r2SCAN run on 6H-perovskite Ba3ZrIr2O9 (remark: without LO-TO splitting) finished: highest phonon wavenumber at q = 0 (without LO–TO splitting) = 787 cm^-1
r2SCAN run on In1 Pt2 Sb1 Ti2 (space group I-42d) (remark: without LO-TO splitting) finished: highest phonon wavenumber at q = 0 (without LO–TO splitting) = 263 cm^-1